Calculations on VSn3S8 in P3m1 with vdW-DF-cx yield a magnetic moment of 0.09 μB/atom.